Simulation summary

formula	space group	method	remark	lowest optical phonon at the zone centre (negative if imaginary) [cm⁻¹]
Cr1 Cu3 Pd3	P6₃/m, No. 176	DFT-r2SCAN	not the ground state	93.25
ScZrZn3	Cmcm	PET-OMat-S (machine-learned potential)	-	54.91
N5 Nb3 Ti2	C2/m, No. 12	PET-MAD-S 1.6 (machine-learned potential)	-	-147.7
Cu1 Pt2 Zn1	I4/mmm, No. 139	PET-MAD-S 1.6 (machine-learned potential)	-	95.89
Mg2 N1 Sc6	Fm3̄m, No. 225	MACE-MPA-0 (machine-learned potential)	-	45.27
Ca1 Cd1 H1 P1	P6₃mc, No. 186	PET-MAD-S 1.6 (machine-learned potential)	-	68.77
Mg1 N1 Ni1	P4/mmm, No. 123	DFT-PBEsol	-	218.3
Zr3Fe2Ir	P4/mmm	PET-OMat-S (machine-learned potential)	-	66.86